Calculated properties

transition-state theory on HSE06-D3(BJ)//r2SCAN+rVV10 with a CCSD(T) cluster correction gives the reaction SnH3* + H* → SnH2* + H2(g) (elimination from an adsorbed fragment; the group's H leaves with the other site's H) at two bonded surface atoms (Ge-SnH3 and Ge-H) on hydrogen-passivated germanium (110) surface outside the reaction site (1.36 nm² simulation cell) (remark: not checked against measurements) a log10 of k in 1/s for the activated step at a temperature of 300 °C of -2.3, a log10 of k in 1/s for the activated step at a temperature of 400 °C of 0.0 and a log10 of k in 1/s for the activated step at a temperature of 500 °C of 1.7. DFT-HSE06 gives the N-decorated V_O near the interface between the (100) face of orthorhombic HfO2 and amorphous SiO2 (in orthorhombic HfO2, 0.3 Å from interface 1) (remark: one site in one model; a metastable level; this method missed its lab check) a defect charge transition energy (0/-1) above the valence band edge of orthorhombic HfO2 of 2.18 eV. harmonic transition-state theory on r2SCAN+rVV10//rev-vdW-DF2 predicts that the MoBr3–Br bond-breaking step MoBr4* → MoBr3* + Br* on Si-terminated Mo3Si(110) with 3.7 N(CH3)2 nm⁻² preadsorbed (periodic surface cell of 1.35 square nanometres) (remark: the same calculation in rev-vdW-DF2 missed its lab check on clean surfaces' barriers; the layer rearranges into a higher form than its reference, and a lower one may exist; the search may have missed a lower arrangement of the layer; any barrier to entering the layer is left out; may be too fast, as any rise to the separated fragments isn't counted) has a log10 of the probability of reaction per impinging gas molecule at 300 °C, provided the layer does not block it of 0.0. rev-vdW-DF2 predicts that Sc(N(CH3)2)3 adsorbed on Al/Sc-terminated Al3Sc(111) precovered with 15.3 Al per nm² (periodic surface cell of 2.03 square nanometres) (remark: this method missed its lab check on clean surfaces; the surface itself rearranges; an adsorbed state may be short-lived) has an energy of adsorption (negative = exothermic) of -4.57 eV and a ΔE_ads relative to the clean surface (positive = weaker adsorption) of -1.81 eV.